{"formula": "ordered TaW₀.₅Mo₀.₅C₂", "sg": "Amm2, no. 38", "case": "point defect W_{Ta}[0] (site 1 of 2), 24-atom cell, from the pure elements", "xc": "PBEsol", "defect formation energy [eV]": 0.03}
{"formula": "intermetallic PdNiAl₃", "sg": "P3m1, no. 156", "case": "point defect Alᵢ[0], 30-atom cell, from the pure elements", "xc": "MACE-MPA-0 (machine-learned potential)", "defect formation energy [eV]": 0.38}
{"formula": "MoSSe", "sg": "P6̄m2, no. 187", "case": "point defect Sᵢ[0], 24-atom cell, from the pure elements", "xc": "rev-vdW-DF2", "defect formation energy [eV]": 2.18}
{"formula": "w-BN", "sg": "P63mc", "case": "neutral H interstitial, 36-atom cell, B-rich", "xc": "PBEsol", "defect formation energy [eV]": 5.26}
{"formula": "intermetallic AuGaAl", "sg": "R3̄m, no. 166", "case": "point defect V_{Ga}[0], 24-atom cell, from the pure elements", "xc": "PET-OMAD-S (machine-learned potential)", "defect formation energy [eV]": 1.13}
{"formula": "ordered W₀.₅Mo₀.₅Se₀.₂₅Te₁.₇₅", "sg": "Pm, no. 6", "case": "point defect V_{Te}[0] (site 5 of 7), 24-atom cell, from the pure elements", "xc": "r²SCAN+rVV10", "defect formation energy [eV]": 2.89}
{"formula": "In₃GaAl₂N₆ (indium gallium aluminum nitride)", "sg": "P3m1, no. 156", "case": "point defect Al_{In}[0] (site 3 of 3), 36-atom cell, from the pure elements", "xc": "PBEsol", "defect formation energy [eV]": -3.32}
{"formula": "ordered In₀.₅Ga₀.₅N", "sg": "R3m, no. 160", "case": "point defect In_{Ga}[0], 28-atom cell, from the pure elements", "xc": "PET-OMat-S (machine-learned potential)", "defect formation energy [eV]": 0.86}
{"formula": "ordered AlTa₀.₅Nb₀.₅O₄", "sg": "Pnc2, no. 30", "case": "point defect V_{Ta}[0], 48-atom cell, from the pure elements", "xc": "PBE", "defect formation energy [eV]": 17.31}
{"formula": "MgPbI₄ (magnesium lead iodide)", "sg": "P3̄m1, no. 164", "case": "point defect V_{I}[0] (next to 3 Pb), 24-atom cell, from the pure elements", "xc": "LDA", "remark": "doubtful: it includes the strain energy of another functional's geometry", "defect formation energy [eV]": 2.87}
{"formula": "intermetallic LaAu₂", "sg": "Imma, no. 74", "case": "point defect V_{La}[0], 24-atom cell, La-rich", "xc": "revPBE", "remark": "doubtful: it includes the strain energy of another functional's geometry", "defect formation energy [eV]": 3.49}
{"formula": "ordered W₀.₅Mo₀.₅S₁.₅Te₀.₅", "sg": "P3m1, no. 156", "case": "point defect Mo_{W}[0], 24-atom cell, from the pure elements", "xc": "PBE+D3(BJ)", "defect formation energy [eV]": -0.43}